First-principles data

4H polytype of SiC containing 10^18.9 Al dopant atoms/cm³ after growth at 1900 °C in a 10^−1 bar hydrogen ambient with anion share 1
functional: HSE06 defect energies in mass action
remark: hydrogen from H2 or its compound with the anion, whichever gives it the lower chemical potential
log₁₀ of the free-hole density n_h in cm⁻³: 17.74
log₁₀ of the charge carried by compensating defects in e per cm³: 14.14
dopant supersaturation: -0.838 eV

PbSnF8 (space group #82)
functional: r2SCAN+rVV10
ΔE_f: -2.38 eV atom⁻¹